Computed values

We ran DFT (r2SCAN) on the (100) surface of PtAlSi (space group F-43m) (ending in AlSi over Pt and, on the other side, ending in Pt over AlSi) and found that its average surface energy is 1.98 J m⁻² and its directionally averaged mean tensile surface stress f is 0.9 N/m.